r2SCAN+rVV10 run on N2O-adsorbed hydroxylated α-Al2O3 (0001) surface, 15.3 bridging OH groups/nm², molecular adsorption, coverage 0.73 nm⁻² finished: E_def(surface) = 0.01 eV, adsorbate deformation energy = 0.00 eV, interaction energy of the deformed adsorbate and surface = -0.36 eV, E_ads,nl (nonlocal dispersion part of the adsorption energy) = -0.14 eV, adsorption ΔZPE = 0.02 eV, maximum adsorbate vibrational wavenumber (harmonic approximation) = 2353 cm^-1
r2SCAN+rVV10 run on OH on Si(111) terminated by one CH3 group per surface Si atom, molecular adsorption, coverage 0.87 nm⁻² (remark: a bond of the surface opens) finished: E_def(surface) = 2.16 eV, adsorbate deformation energy = 0.01 eV, interaction energy of the deformed adsorbate and surface = -3.64 eV, E_ads,nl (nonlocal dispersion part of the adsorption energy) = -0.13 eV, adsorption ΔZPE = 0.13 eV, maximum adsorbate vibrational wavenumber (harmonic approximation) = 3727 cm^-1
r2SCAN+rVV10 run on B2H6 adsorbed on the clean TiN(100) surface, molecular adsorption, coverage 0.86 nm⁻² finished: E_def(surface) = 0.04 eV, adsorbate deformation energy = 0.02 eV, interaction energy of the deformed adsorbate and surface = -0.59 eV, E_ads,nl (nonlocal dispersion part of the adsorption energy) = -0.25 eV
r2SCAN+rVV10 run on tBuNH2 adsorbed on bare Rh(111), molecular adsorption, coverage 1.01 nm⁻² finished: E_def(surface) = 0.09 eV, adsorbate deformation energy = 0.07 eV, interaction energy of the deformed adsorbate and surface = -1.82 eV, E_ads,nl (nonlocal dispersion part of the adsorption energy) = -0.50 eV
r2SCAN+rVV10 run on CH2 on a clean germanium (100) surface, p(2×2) reconstruction with asymmetric (buckled) dimers, molecular adsorption, coverage 0.78 nm⁻² (remark: at best metastable, as a reacted form is lower in r2SCAN+rVV10) finished: E_def(surface) = 0.72 eV, adsorbate deformation energy = 0.19 eV, interaction energy of the deformed adsorbate and surface = -4.69 eV, E_ads,nl (nonlocal dispersion part of the adsorption energy) = -0.13 eV, adsorption ΔZPE = 0.23 eV, maximum adsorbate vibrational wavenumber (harmonic approximation) = 3147 cm^-1
r2SCAN+rVV10 run on (3-dimethylaminopropyl)dimethylindium adsorbed on α-cristobalite SiO2(101) with 4.9 single silanols per nm², coverage 0.61 per nm², intact finished: E_def(surface) = 0.17 eV, adsorbate deformation energy = 0.05 eV, interaction energy of the deformed adsorbate and surface = -1.07 eV, E_ads,nl (nonlocal dispersion part of the adsorption energy) = -0.41 eV
r2SCAN+rVV10 run on GeH4 adsorbed on OH-terminated amorphous HfO2 (6.7 OH nm⁻²), molecular adsorption, coverage 0.84 nm⁻² (remark: one small patch, and a learned potential made the glass) finished: E_def(surface) = 0.01 eV, adsorbate deformation energy = 0.00 eV, interaction energy of the deformed adsorbate and surface = -0.42 eV, E_ads,nl (nonlocal dispersion part of the adsorption energy) = -0.26 eV, adsorption ΔZPE = 0.03 eV, maximum adsorbate vibrational wavenumber (harmonic approximation) = 2185 cm^-1
r2SCAN+rVV10 run on CHF3 on clean Ir(111), molecular adsorption, coverage 0.98 nm⁻² finished: E_def(surface) = 0.00 eV, adsorbate deformation energy = 0.00 eV, interaction energy of the deformed adsorbate and surface = -0.28 eV, E_ads,nl (nonlocal dispersion part of the adsorption energy) = -0.20 eV, adsorption ΔZPE = 0.01 eV, maximum adsorbate vibrational wavenumber (harmonic approximation) = 3060 cm^-1
r2SCAN+rVV10 run on SiHMe3 adsorbed on Ru(0001), with a full layer of H in fcc hollows, molecular adsorption, coverage 0.99 nm⁻² finished: E_def(surface) = 0.00 eV, adsorbate deformation energy = 0.00 eV, interaction energy of the deformed adsorbate and surface = -0.38 eV, E_ads,nl (nonlocal dispersion part of the adsorption energy) = -0.31 eV
r2SCAN+rVV10 run on O* on β-Si3N4(10-10) covered with 4.5 NH2 and 4.5 NH per nm², adsorbate surface density 0.76 × 10¹⁸ m⁻² (remark: at best metastable, as a reacted form is lower in r2SCAN+rVV10; a bond of the surface opens) finished: E_def(surface) = 2.66 eV, interaction energy of the deformed adsorbate and surface = -5.51 eV, E_ads,nl (nonlocal dispersion part of the adsorption energy) = -0.09 eV, adsorption ΔZPE = 0.10 eV, maximum adsorbate vibrational wavenumber (harmonic approximation) = 952 cm^-1
r2SCAN+rVV10 run on SiH(NMe2)3 adsorbed on a free monolayer of MoS2, with one top S in 16 missing, molecular adsorption, coverage 0.72 nm⁻² (remark: the gap nearly closes, so it's sensitive to the cell and method) finished: E_def(surface) = 0.00 eV, adsorbate deformation energy = 0.01 eV, interaction energy of the deformed adsorbate and surface = -0.67 eV, E_ads,nl (nonlocal dispersion part of the adsorption energy) = -0.52 eV
r2SCAN+rVV10 run on tricarbonyl(2,3-dimethylbutadiene)ruthenium adsorbed on bare Co(0001), molecular adsorption, coverage 0.68 nm⁻² finished: E_def(surface) = 0.30 eV, adsorbate deformation energy = 2.69 eV, interaction energy of the deformed adsorbate and surface = -5.81 eV, E_ads,nl (nonlocal dispersion part of the adsorption energy) = -1.05 eV
r2SCAN+rVV10 run on CF3COOH on clean anatase TiO2(101), molecular adsorption, coverage 0.86 nm⁻² finished: E_def(surface) = 0.37 eV, adsorbate deformation energy = 0.31 eV, interaction energy of the deformed adsorbate and surface = -2.01 eV, E_ads,nl (nonlocal dispersion part of the adsorption energy) = -0.30 eV
r2SCAN+rVV10 run on GaMe3 adsorbed on fluorinated bixbyite In2O3(111), with 10.1 F per nm², molecular adsorption, coverage 0.56 nm⁻² (remark: one of several forms of this termination; at best metastable, as a reacted form is lower in r2SCAN+rVV10; a bond of the surface opens) finished: E_def(surface) = 0.81 eV, adsorbate deformation energy = 0.62 eV, interaction energy of the deformed adsorbate and surface = -2.59 eV, E_ads,nl (nonlocal dispersion part of the adsorption energy) = -0.38 eV
r2SCAN+rVV10 run on Al(NEt2)3 adsorbed on bare Cu(111), coverage 0.67 per nm², intact finished: E_def(surface) = 0.33 eV, adsorbate deformation energy = 1.70 eV, interaction energy of the deformed adsorbate and surface = -4.15 eV, E_ads,nl (nonlocal dispersion part of the adsorption energy) = -1.25 eV
r2SCAN+rVV10 run on TiBr4 adsorbed on bare RuAl(110), coverage 1.00 per nm², intact (remark: partly dissociated, with a bond stretched by over 18%; at best metastable, as a reacted form is lower in r2SCAN+rVV10) finished: E_def(surface) = 0.26 eV, adsorbate deformation energy = 3.82 eV, interaction energy of the deformed adsorbate and surface = -7.98 eV, E_ads,nl (nonlocal dispersion part of the adsorption energy) = -0.81 eV, adsorption ΔZPE = 0.00 eV, maximum adsorbate vibrational wavenumber (harmonic approximation) = 342 cm^-1